DFT results

r²SCAN predicts that LaMgAu4Sn2 (R-3m) has a wavelength of the dip in reflectivity of 470 nm and a reflectivity at the dip of 56 %. r2SCAN+rVV10 gives rhombohedral InSnCl₃ (R3̄, No. 148) a chlorine 3p occupation number per atom of 5.4 and a centroid of the occupied Cl 3p PDOS (E_VBM = 0) of -2.96 eV. r²SCAN gives cubic K₃Mg₂₀In₁₄ (Pm3̄m, No. 221) an interband part of Im ε(ω) at a photon energy of 0.5 eV of 76, an interband part of Im ε(ω) at a photon energy of 0.75 eV of 43, an interband part of Im ε(ω) at a photon energy of 1 eV of 37, an interband part of Im ε(ω) at a photon energy of 1.25 eV of 33, an interband part of Im ε(ω) at a photon energy of 1.5 eV of 35 and an interband part of Im ε(ω) at a photon energy of 2 eV of 42. r2SCAN+rVV10 gives triclinic C₂₀H₁₆Cl₂N₄O₈Pt (P1̄, No. 2) an effective mass of holes at 10° to the b-axis of 1.8 m0, a hole effective mass at 4° from the c* axis of 2.7 m0 and a m_h* (10° from a*) of 12 m0.